Calculated properties

formula & symmetry & functional & DOS effective mass m_d* of the conduction band [m_0] & conduction-band effective DOS at room temperature [cm^-3] & E(next same-spin CB) − E(lowest CB) [eV] & effective mass of holes [m_0] & valence-band density-of-states effective mass [m_0] & valence band effective density of states N_v at room temperature [cm^-3] \\
\hline
Tl6VBr8 & Fm-3m, no. 225 & r2SCAN+U+rVV10 & 0.31 & 4.3e+18 & 0.37 & 1.2 & 1.4 & 4.2e+19 \\
LiNi(SO4)F & P-1 & r2SCAN+U & 22 & 2.6e+21 & 0.01 & 7.0 & 8.3 & 6e+20 \\